Calculated properties

At the Boltzmann equation in r2SCAN+U level, tetragonal potassium ozonide in I4/mcm shows a mode-averaged phonon linewidth normalized by frequency at 300 K in r2SCAN with a Hubbard U correction of 78.5 %. According to Boltzmann equation in r2SCAN+U, triclinic Gd3CuO6 in P-1 (temperature: 300) has a mode-averaged phonon linewidth normalized by frequency at 300 K in r2SCAN with a Hubbard U correction of 2.6 % and a wave-like tunneling fraction of the lattice thermal conductivity at 300 K from the Boltzmann transport equation with r2SCAN+U of 13.13 %. At the Boltzmann equation in r2SCAN+U level, calcium-ferrite-type NaFeSnO4 (temperature: 300) shows a mode-averaged phonon linewidth normalized by frequency at 300 K in r2SCAN with a Hubbard U correction of 2.1 % and a wave-like tunneling fraction of the lattice thermal conductivity at 300 K from the Boltzmann transport equation with r2SCAN+U of 6.95 %. According to Boltzmann equation in r2SCAN+U, double perovskite Ba2NiMoO6 (temperature: 300) has a mode-averaged phonon linewidth normalized by frequency at 300 K in r2SCAN with a Hubbard U correction of 1.5 %. At the Boltzmann equation in r2SCAN+U level, orthorhombic TiV2O4 in Cmmm (temperature: 300) shows a mode-averaged phonon linewidth normalized by frequency at 300 K in r2SCAN with a Hubbard U correction of 3.2 % and a proportion of κ_lat carried by intermode tunnelling at 300 K calculated with r2SCAN+U of 2.34 %. At the Boltzmann equation in r2SCAN+U level, tetragonal SnVO4 in I41md (temperature: 300) shows a mode-averaged phonon linewidth normalized by frequency at 300 K in r2SCAN with a Hubbard U correction of 4.2 % and a proportion of κ_lat carried by intermode tunnelling at 300 K calculated with r2SCAN+U of 15.58 %. According to Boltzmann equation in r2SCAN+U, orthorhombic LaMoO3 in Pnma (temperature: 300) has a mode-averaged phonon linewidth normalized by frequency at 300 K in r2SCAN with a Hubbard U correction of 2.2 %. According to Boltzmann equation in r2SCAN+U, orthorhombic Zn2Ni11O13 in Immm has a mode-averaged phonon linewidth normalized by frequency at 300 K in r2SCAN with a Hubbard U correction of 1.9 %. According to Boltzmann equation in r2SCAN+U, rhombohedral Zn3MnFe8O16 in R3m (temperature: 300) has a mode-averaged phonon linewidth normalized by frequency at 300 K in r2SCAN with a Hubbard U correction of 1.9 % and a wave-like tunneling fraction of the lattice thermal conductivity at 300 K from the Boltzmann transport equation with r2SCAN+U of 4.42 %. At the Boltzmann equation in r2SCAN+U level, triclinic Fe14O15 in P-1 shows a mode-averaged phonon linewidth normalized by frequency at 300 K in r2SCAN with a Hubbard U correction of 3.2 %. According to Boltzmann equation in r2SCAN+U, monoclinic Cu2CoSiO5 in C2/c (temperature: 300) has a mode-averaged phonon linewidth normalized by frequency at 300 K in r2SCAN with a Hubbard U correction of 4.5 % and a wave-like tunneling fraction of the lattice thermal conductivity at 300 K from the Boltzmann transport equation with r2SCAN+U of 24.98 %. At the Boltzmann equation in r2SCAN+U level, tetragonal PtVO4 in I41md shows a mode-averaged phonon linewidth normalized by frequency at 300 K in r2SCAN with a Hubbard U correction of 1.0 %. According to Boltzmann equation in r2SCAN+U, monoclinic Fe2Ti2O7 in C2/m has a mode-averaged phonon linewidth normalized by frequency at 300 K in r2SCAN with a Hubbard U correction of 10.1 %. According to Boltzmann equation in r2SCAN+U, orthorhombic YMoO3 in Pnma has a mode-averaged phonon linewidth normalized by frequency at 300 K in r2SCAN with a Hubbard U correction of 6.5 %. At the Boltzmann equation in r2SCAN+U level, perovskite sodium iron trifluoride shows a mode-averaged phonon linewidth normalized by frequency at 300 K in r2SCAN with a Hubbard U correction of 8.4 %. At the Boltzmann equation in r2SCAN+U level, trigonal Zn4CoO5 in P3m1 shows a mode-averaged phonon linewidth normalized by frequency at 300 K in r2SCAN with a Hubbard U correction of 0.7 %. At the Boltzmann equation in r2SCAN+U level, orthorhombic LiNiSnO4 in Imma (temperature: 300) shows a mode-averaged phonon linewidth normalized by frequency at 300 K in r2SCAN with a Hubbard U correction of 2.5 % and a wave-like tunneling fraction of the lattice thermal conductivity at 300 K from the Boltzmann transport equation with r2SCAN+U of 3.31 %. According to Boltzmann equation in r2SCAN+U, Ni2SiO4 in Fd-3m has a mode-averaged phonon linewidth normalized by frequency at 300 K in r2SCAN with a Hubbard U correction of 1.0 %. According to Boltzmann equation in r2SCAN+U, cubic CaCu3O4 in Pm-3n has a mode-averaged phonon linewidth normalized by frequency at 300 K in r2SCAN with a Hubbard U correction of 1.1 %. At the Boltzmann equation in r2SCAN+U level, FeVO4·H2O in P-1 shows a mode-averaged phonon linewidth normalized by frequency at 300 K in r2SCAN with a Hubbard U correction of 35.6 %. According to Boltzmann equation in r2SCAN+U, cubic CaVO2 in Fd-3m (temperature: 300) has a mode-averaged phonon linewidth normalized by frequency at 300 K in r2SCAN with a Hubbard U correction of 0.7 %. According to Boltzmann equation in r2SCAN+U, LiVSiO4 in Pnma (temperature: 300) has a mode-averaged phonon linewidth normalized by frequency at 300 K in r2SCAN with a Hubbard U correction of 2.2 % and a proportion of κ_lat carried by intermode tunnelling at 300 K calculated with r2SCAN+U of 8.05 %. At the Boltzmann equation in r2SCAN+U level, monoclinic Cu(ClO3)2 in P21 shows a mode-averaged phonon linewidth normalized by frequency at 300 K in r2SCAN with a Hubbard U correction of 28.4 %. At the Boltzmann equation in r2SCAN+U level, cubic Ni7O8 in Fm-3m (temperature: 300) shows a mode-averaged phonon linewidth normalized by frequency at 300 K in r2SCAN with a Hubbard U correction of 1.5 %.